Simulation summary

Formula; Symmetry; Case; Method; Remark; Result
bare Ir(111); -; "O atom (in C4CrO4; bonded to C; O-C 1.17 Å) of reacted Cr(CO)6 (split into C4CrO4 (on Ir) and 2 × CO (on Ir)), coverage 0.98 per nm²"; PBEsol ΔSCF on r2SCAN+rVV10 geometries; "not checked against measurements; other products may be lower"; O 1s CLS vs. C-bonded O in gas-phase Cr(CO)6 (WF of the adsorbate-free surface added) -3.42 eV
bare Ru(0001); -; "O atom (in ClMoO; bonded to Mo, and to Ru of the surface) of reacted MoOCl4 (split into ClMoO (on Ru) and 3 × Cl (on Ru)), coverage 0.99 per nm²"; PBEsol ΔSCF on r2SCAN+rVV10 geometries; "not checked against measurements; other products may be lower"; O 1s CLS vs. Mo-bonded O in gas-phase MoOCl4 (WF of the adsorbate-free surface added) -3.91 eV
Al2O3 on Al0.25Ga0.75N(0001); -; "O atom (bonded to 3 Al at 1.70 to 2.01 Å; 2.6 Å from the defect's centre; 2.9 Å into the amorphous Al2O3 from the interface at the N face (000-1) of Al0.25Ga0.75N) at an O vacancy (charge 0; 1.1 Å into the amorphous Al2O3 from the interface at the N face (000-1) of Al0.25Ga0.75N) in a stack"; PBEsol ΔSCF on HSE06 geometries; "atoms' shifts narrowly missed their lab check; one small model of the interface; the glass has partly ordered; atoms move off their sites"; "O 1s core-level shift relative to the same atom in the defect-free structure -0.32 eV; initial-state component of the O 1s CLS vs. the same atom in the defect-free cell -0.24 eV; final-state contribution to the O 1s core-level shift relative to the same atom without the defect -0.08 eV"
rutile GeO2; P42/mnm; Si replacing Ge next to a vacant O site (Si_Ge–Vac_O), charge 0, atom: O with 1 Si at 1.67 Å and 2 Ge at 1.90 Å, 1.7 Å from the defect; PBEsol ΔSCF on r2SCAN geometries; such values missed their lab check; binding-energy shift of the O 1s photoemission peak from its position in the defect-free material 0.70 eV
C-type Y2O3; -; Hf replacing Y (Hf_Y), charge +1, on the Y site with 6 O at 2.25 to 2.33 Å, atom: O with 1 Hf at 2.09 Å and 3 Y at 2.32 to 2.39 Å, 2.1 Å from the defect; PBEsol ΔSCF on r2SCAN geometries; such values missed their lab check; binding-energy shift of the O 1s photoemission peak from its position in the defect-free material 0.58 eV
diamond cubic Si; Fd-3m; Se on Si's site next to interstitial O, charge 0, atom: O with 2 Si at 1.61 to 1.63 Å, part of the defect; r2SCAN ΔSCF; "such values missed their lab check; one k-point can split like atoms by about 0.3 eV"; "ΔEB(O 1s) relative to O_i (q = 0) 0.35 eV; O 1s BE shift due to initial-state effects, relative to the O_i defect at q = 0 0.38 eV; core-hole screening contribution to the O 1s binding-energy shift with respect to the oxygen interstitial with charge 0 -0.03 eV"
amorphous InGaZnO4 of low density (5.53 g/cm³); -; "O atom (of a hydroxyl; neighbours Ga at 1.98 Å (which has 5 O), Zn at 2.04 Å (5 O), Ga at 2.26 Å (5 O); H at 0.967 Å; 0.97 Å from the defect) at interstitial H (charge +1; as a hydroxyl; nearest metals Zn at 2.4 Å, Ga at 2.6 Å, Ga at 2.6 Å, In at 3.1 Å and Zn at 3.2 Å)"; HSE06 ΔSCF on r2SCAN geometries; "a learned potential made the glass; without the cell's charged background, about 0.2 eV higher per unit of positive charge"; O 1s core-level shift (CLS) from the mean O binding energy in the pristine film 1.81 eV
monoclinic HfO2(010) between TiN(001) electrodes; -; "O atom (bonded to 2 Hf at 1.97 to 2.01 Å with an angle of 140°; 4.3 Å into the monoclinic HfO2(010) from the electrode's outer plane) in a stack"; LAK ΔSCF on r2SCAN geometries; "atoms' shifts narrowly missed their lab check; one small model of the interface; the stack has a lower, rebuilt form; the shift's zero is unsure by a few tenths of an eV"; O 1s binding energy shift relative to the average in monoclinic HfO2(010) at 3 to 5.5 Å from the metal -0.36 eV